| Compound | Symmetry | Method | Result |
|---|---|---|---|
| Y2Ni4SnGe3 | P-4m2, #115 | DFT (r2SCAN) | second-order elastic constant C11 201 GPa; second-order elastic constant C12 66.4 GPa; second-order elastic constant C13 109 GPa; second-order elastic constant C33 177 GPa; second-order elastic constant C44 54.0 GPa; second-order elastic constant C66 46.5 GPa |
| AgCdInSe3 | Cm, #8 | r²SCAN+rVV10 | second-order elastic constant C44 15.2 GPa; second-order elastic constant C55 14.1 GPa; second-order elastic constant C66 8.7 GPa; second-order elastic constant C15 -2.5 GPa; second-order elastic constant C25 -5.0 GPa; second-order elastic constant C35 6.1 GPa |
| Ca4RhO6 | R-3c, #167 | DFT (r2SCAN) | second-order elastic constant C11 167 GPa; second-order elastic constant C12 97.5 GPa; second-order elastic constant C13 76.5 GPa; second-order elastic constant C33 264 GPa; second-order elastic constant C44 64.3 GPa; second-order elastic constant C14 1.0 GPa |
| La(SeO4)F | C2/m, #12 | DFT (r2SCAN) | second-order elastic constant C44 7.1 GPa; second-order elastic constant C55 22.2 GPa; second-order elastic constant C66 3.3 GPa; second-order elastic constant C15 8.8 GPa; second-order elastic constant C25 -3.1 GPa; second-order elastic constant C35 4.6 GPa |
| Sr2AgHfS5 | Cmc21, #36 | DFT (r2SCAN) | second-order elastic constant C44 21.3 GPa; second-order elastic constant C55 27.0 GPa; second-order elastic constant C66 25.7 GPa |
| C9H6EuN3O7 | P-1, #2 | r²SCAN+rVV10 | second-order elastic constant C44 21.1 GPa; second-order elastic constant C55 8.4 GPa; second-order elastic constant C66 18.3 GPa; second-order elastic constant C14 -6.8 GPa; second-order elastic constant C15 2.0 GPa; second-order elastic constant C16 -13.2 GPa |
| MnSc3Hf3N8 | R-3m | DFT (r2SCAN) | second-order elastic constant C11 460 GPa; second-order elastic constant C12 113 GPa; second-order elastic constant C13 118 GPa; second-order elastic constant C33 408 GPa; second-order elastic constant C44 167 GPa; second-order elastic constant C14 -18.0 GPa |
| Ca5(BO3)3F | Cm | DFT (r2SCAN) | second-order elastic constant C44 17.7 GPa; second-order elastic constant C55 38.7 GPa; second-order elastic constant C66 52.0 GPa; second-order elastic constant C15 2.8 GPa; second-order elastic constant C25 -2.0 GPa; second-order elastic constant C35 4.1 GPa |
| TaRu6Ga5 | Cmmm, #65 | DFT (r2SCAN) | second-order elastic constant C11 385 GPa; second-order elastic constant C12 151 GPa; second-order elastic constant C13 172 GPa; second-order elastic constant C22 393 GPa; second-order elastic constant C23 172 GPa; second-order elastic constant C33 370 GPa |
| C4H8K2N4NiO10 | P21/c | r²SCAN+U+rVV10 | second-order elastic constant C11 29.6 GPa; second-order elastic constant C12 20.3 GPa; second-order elastic constant C13 23.2 GPa; second-order elastic constant C22 61.5 GPa; second-order elastic constant C23 21.6 GPa; second-order elastic constant C33 63.0 GPa |
| Y2Pd2Si3 | Cmcm, #63 | DFT (r2SCAN) | second-order elastic constant C44 80.4 GPa; second-order elastic constant C55 81.6 GPa; second-order elastic constant C66 71.9 GPa |
| CrSO4·5H2O | P-1 | r²SCAN+U+rVV10 | second-order elastic constant C44 11.8 GPa; second-order elastic constant C55 18.5 GPa; second-order elastic constant C66 18.3 GPa; second-order elastic constant C14 0.7 GPa; second-order elastic constant C15 -1.6 GPa; second-order elastic constant C16 4.5 GPa |
| Sc4Bi2SbSe | P2/m | r²SCAN+rVV10 | second-order elastic constant C44 57.4 GPa; second-order elastic constant C55 57.8 GPa; second-order elastic constant C66 44.2 GPa; second-order elastic constant C15 -18.7 GPa; second-order elastic constant C25 18.3 GPa; second-order elastic constant C35 0.0 GPa |
| CaLa2Ru6P6 | Immm, #71 | DFT (r2SCAN) | second-order elastic constant C11 290 GPa; second-order elastic constant C12 63.5 GPa; second-order elastic constant C13 112 GPa; second-order elastic constant C22 94.4 GPa; second-order elastic constant C23 63.6 GPa; second-order elastic constant C33 289 GPa |
| copper(II) fluorosulfate | P-1, #2 | r²SCAN+rVV10 | second-order elastic constant C45 1.9 GPa; second-order elastic constant C46 0.2 GPa; second-order elastic constant C56 5.4 GPa |
| C7H5NO5Sr | P-1, #2 | r²SCAN+rVV10 | second-order elastic constant C44 11.8 GPa; second-order elastic constant C55 21.9 GPa; second-order elastic constant C66 16.6 GPa; second-order elastic constant C14 -5.7 GPa; second-order elastic constant C15 5.2 GPa; second-order elastic constant C16 -10.8 GPa |
| high-temperature La2WO6 | - | DFT (r2SCAN) | second-order elastic constant C44 43.7 GPa; second-order elastic constant C55 59.8 GPa; second-order elastic constant C66 40.9 GPa |
| CuSc2(P2O7)2 | P21/c, #14 | DFT (r2SCAN) | second-order elastic constant C46 8.1 GPa |
| BaSrPd2 | Amm2 | DFT (r2SCAN) | second-order elastic constant C44 18.3 GPa; second-order elastic constant C55 23.4 GPa; second-order elastic constant C66 19.5 GPa |
| CuSb2Xe4F20 | I-4, #82 | r²SCAN+rVV10 | second-order elastic constant C16 -0.1 GPa |
| Pt3Cu2Ga | Cmmm, #65 | DFT (r2SCAN) | second-order elastic constant C11 291 GPa; second-order elastic constant C12 171 GPa; second-order elastic constant C13 191 GPa; second-order elastic constant C22 287 GPa; second-order elastic constant C23 186 GPa; second-order elastic constant C33 236 GPa |
| SrSnOTe | Pnma, #62 | r²SCAN+rVV10 | second-order elastic constant C11 29.3 GPa; second-order elastic constant C12 26.4 GPa; second-order elastic constant C13 26.5 GPa; second-order elastic constant C22 73.2 GPa; second-order elastic constant C23 18.5 GPa; second-order elastic constant C33 71.6 GPa |
| Sr2In | Pnma, #62 | DFT (r2SCAN) | second-order elastic constant C44 15.0 GPa; second-order elastic constant C55 6.7 GPa; second-order elastic constant C66 16.2 GPa |
| dilithium metasilicate | Cmc21, #36 | DFT (r2SCAN) | second-order elastic constant C11 159 GPa; second-order elastic constant C12 46.8 GPa; second-order elastic constant C13 47.4 GPa; second-order elastic constant C22 141 GPa; second-order elastic constant C23 47.1 GPa; second-order elastic constant C33 158 GPa |
| FeNbF6 | P-1, #2 | r²SCAN+U | second-order elastic constant C45 4.8 GPa; second-order elastic constant C46 -2.3 GPa; second-order elastic constant C56 12.8 GPa |
| YAu2GaAl | P4/nmm, #129 | DFT (r2SCAN) | second-order elastic constant C11 157 GPa; second-order elastic constant C12 73.5 GPa; second-order elastic constant C13 101 GPa; second-order elastic constant C33 154 GPa; second-order elastic constant C44 39.9 GPa; second-order elastic constant C66 32.5 GPa |
| La6MgGa | I4/mmm, #139 | DFT (r2SCAN) | second-order elastic constant C11 50.0 GPa; second-order elastic constant C12 13.3 GPa; second-order elastic constant C13 28.2 GPa; second-order elastic constant C33 39.7 GPa; second-order elastic constant C44 32.2 GPa; second-order elastic constant C66 18.3 GPa |
| BaLa3In2 | Pm | DFT (r2SCAN) | second-order elastic constant C46 0.3 GPa |
| GaCr4Te8 | F-43m | r²SCAN+rVV10 | second-order elastic constant C11 63.5 GPa; second-order elastic constant C12 32.5 GPa; second-order elastic constant C44 16.3 GPa |
| double perovskite Sr2LuBiO6 | - | DFT (r2SCAN) | second-order elastic constant C11 221 GPa; second-order elastic constant C12 102 GPa; second-order elastic constant C13 83.7 GPa; second-order elastic constant C22 226 GPa; second-order elastic constant C23 76.1 GPa; second-order elastic constant C33 243 GPa |
| Ba2ZnBiAs | P21/m, #11 | r²SCAN+rVV10 | second-order elastic constant C11 40.2 GPa; second-order elastic constant C12 16.4 GPa; second-order elastic constant C13 20.5 GPa; second-order elastic constant C22 75.2 GPa; second-order elastic constant C23 21.7 GPa; second-order elastic constant C33 49.7 GPa |
| Rh4InSb3 | Pm, #6 | DFT (r2SCAN) | second-order elastic constant C11 243 GPa; second-order elastic constant C12 123 GPa; second-order elastic constant C13 115 GPa; second-order elastic constant C22 205 GPa; second-order elastic constant C23 98.3 GPa; second-order elastic constant C33 168 GPa |